Simulation summary

At the r2SCAN level, an O atom (bonded to 3 In and 1 Ga; to 2 In and 1 Ga without the defect; 2.64 Å from the defect) at interstitial H (charge -1; as H on metal; nearest metals In at 1.9 Å, In at 2.0 Å, Zn at 2.7 Å, Ga at 2.9 Å and In at 3.4 Å) in amorphous indium gallium zinc oxide with an atomic ratio of In:Ga:Zn = 3:1:1 (remark: not checked against measurements; a learned potential made the glass; usually not the lowest form at this charge; without the cell's charged background, about 0.2 eV higher per unit of positive charge; with the core hole its sign may differ) shows an O 1s binding energy shift in the initial-state approximation, relative to the O mean in the pristine film of -0.06 eV and a defect-induced initial-state shift in the O 1s binding energy of the same atom of 0.13 eV.
According to HSE06, a silicon–lanthanum defect pair (SiHf–LaHf) in hafnon (HfSiO4) (charge -2, spin 1/2, about C1 symmetry, nucleus: O with 1 Si at 1.60 Å and 1 Hf at 2.10 Å, 2.6 Å from the atom with the most spin) has a ¹⁷O hyperfine coupling (Axx + Ayy + Azz)/3 of -57.6 MHz, an anisotropic ¹⁷O hyperfine coupling constant b (A∥ = a + 2b) of -4.59 MHz, a ¹⁷O quadrupolar coupling constant CQ of -2.66 MHz, an EFG asymmetry (Vxx − Vyy)/Vzz of 0.49, a ∫(ρ↑ − ρ↓) dV over the atom's Voronoi cell of 0.045 electrons and a net s-electron spin within the atom's projector augmented-wave sphere of 0.006 electrons.